RbCeC2O6 in C2/c by r²SCAN+U => total magnetic moment per atom 0.10 μB/atom
PbAg2Cs2Br6 in C2/m by r²SCAN+SOC => hole-band spin splitting 0.00 meV, spin-splitting parameter α of the valence band 0.00 eV Å, CB spin splitting 0.00 meV, CB spin-splitting coefficient α 0.00 eV Å
PuSr2KCl8 in P2/m by r²SCAN+rVV10 => shortest Pu–Cl distance 2.72 Å, shortest Sr–Cl distance 2.83 Å, shortest K–Cl distance 2.96 Å
GaAu4Ag in Imma by r2SCAN => interband contribution to ε_2 at 0.5 eV 113, interband contribution to ε_2 at 0.75 eV 57, interband contribution to ε_2 at 1 eV 38, interband contribution to ε_2 at 1.25 eV 25, interband contribution to ε_2 at 1.5 eV 16, interband contribution to ε_2 at 2 eV 7.3
TiNbP3O12 in R3c by HSE06 => computed bandgap 4.55 eV
InBaK2As2 in Pmc21 by r²SCAN+rVV10 => mean net atomic charge of K from Bader analysis 0.73 e, mean net atomic charge of Ba from Bader analysis 1.27 e, mean net atomic charge of In from Bader analysis 0.18 e, mean net atomic charge of As from Bader analysis -1.46 e
Ba2Ho(BO3)2Cl in P21/m by r2SCAN => conduction-band effective mass 1.00 m₀
Yb2P2O7 in C2/m by r2SCAN => effective mass of electrons at an angle of 16° to the crystallographic a axis 0.62 m₀, electron effective mass along the b axis 0.69 m₀, electron effective mass m_e* at 16° from the (001) normal 0.73 m₀
Eu2NH in R-3m by r2SCAN => reflection dip wavelength λ_dip 620 nm, dip reflectivity R_dip 11 %
InNi6Ca12 in Im-3 by r2SCAN => electron count per formula unit in the interstitial region 0.76
Pt4Ru in R-3m by r2SCAN => formation energy 0.01 eV per atom
SnZn2Cu6 in C2/m, Mössbauer hyperfine parameters of 119Sn by r2SCAN => δ_IS (Sn, rel. to CaSnO3 or SnO2) 1.70 mm/s, Sn Mössbauer ΔE_Q 0.62 mm/s, V_zz(Sn) -7.35 ×10²¹ V/m², η of the EFG at Sn 0.29
Ce(IO3)4 in P42/n by r²SCAN+rVV10 => density-of-states mass of conduction electrons 27 m₀, N_C (300 K) 3.6e+21 cm^-3, energy offset of the second conduction band from the first 0.00 eV, m_h* 3.7 m₀, m*_DOS,h 4.3 m₀, hole effective density of states (Nv) at room temperature 2.2e+20 cm^-3
AuPd12B4 in Im-3 by r2SCAN => per-atom electron population of the occupied Pd(4d) states 9.2, Pd 4d-band center vs. E_F (occupied states) -2.94 eV, per-atom electron population of the occupied Au(5d) states 9.7, Au 5d-band center vs. E_F (occupied states) -3.90 eV, per-atom electron population of the occupied B(2p) states 2.3, B 2p-band center vs. E_F (occupied states) -4.67 eV
CuBiLa2S5 in Pnma by r2SCAN => elastic tensor component C11 96.6 GPa, elastic tensor component C12 49.0 GPa, elastic tensor component C13 52.4 GPa, elastic tensor component C22 151 GPa, elastic tensor component C23 57.9 GPa, elastic tensor component C33 115 GPa
Sn2Pd8P in C2/m by r2SCAN => unscreened plasma frequency 4.36 eV, Fermi velocity v_F (rms) 5.90 ×10⁵ m/s, ρ·λ 16.3 ×10⁻¹⁶ Ω m², smallest principal plasma frequency 3.18 eV, maximum plasma frequency 5.84 eV, resistivity scaling figure of merit ρλ for the best axis 9.70 ×10⁻¹⁶ Ω m²
Ca3NiC4 in C2/m by r2SCAN => reflectivity at 450 nm 27 %, reflectivity at 550 nm 27 %, reflectivity at 633 nm 24 %, reflectivity at 650 nm 26 %
Sn2ZnPbCl8 in P-1 by r²SCAN+rVV10 shifted to the HSE06 gap => static refractive index n(0) 2.14, ion-clamped dielectric constant 4.57, refractive index at a wavelength of 589 nm 2.23, long-wavelength birefringence 0.121, Δn at 589 nm 0.148, Abbe value 17
Ca2TiO4 in P21/c by r2SCAN => conduction-band effective mass 2.80 m₀
UCe6S12 in R-3 by r²SCAN+rVV10 => per-atom electron population of the occupied Ce(5d) states 1.8, per-atom electron population of the occupied Ce(4f) states 1.1, Ce 4f-band center vs. E_F (occupied states) -0.51 eV, per-atom electron population of the occupied U(6d) states 2.6, per-atom electron population of the occupied U(5f) states 2.8, U 5f-band center vs. E_F (occupied states) -1.65 eV
Cs2S5O16 in P21 by r2SCAN => average Bader volume per Cs atom 37.5 Å3, average Bader volume per S atom 4.2 Å3, average Bader volume per O atom 17.3 Å3
KSb4F13 in I4/m by r²SCAN+rVV10 shifted to the HSE06 gap => direct absorption onset at α = 1 μm⁻¹ 6.15 eV, computed absorption threshold measured from the band-gap energy 0.14 eV, direct absorption onset at α = 10 μm⁻¹ 6.47 eV, α at 589 nm (direct transitions only) 0.00 per μm, photovoltaic efficiency limit of a 0.5 μm film from direct optical transitions 0.0 %
TcCoO4Cl in P-1 by r²SCAN+U+rVV10 => energy above the convex hull 19 meV/atom, density 3.97 g/cm³
HfY2O5 in Pnma by HSE06 => computed bandgap 5.53 eV